Computed values

crystal; space group; system; functional; remark; result
chalcopyrite GaP₀.₅As₀.₅; -; -; PBEsol; doubtful; static dielectric constant ε0 14.1
InGa2Al2As5; Cm; Sn substituting for Ga (site 1 of 2), 1 in 6; PBEsol; -; "lattice parameter a 7.121 Å; b-axis lattice constant 4.100 Å; unit-cell edge length c 16.84 Å; average distance from the dopant site to its 4 nearest neighbors 2.658 Å; relative variation of the volume per atom 2.153 %"
galena (PbS); -; (0 0 1) facet, 6.0 Å film; PET-OMat-S (machine-learned potential); -; E_surf 0.09 J/m²
GeTiO4; Cmmm; (100) surface, 12.8 Å film; PBEsol; -; E_surf 0.63 J/m²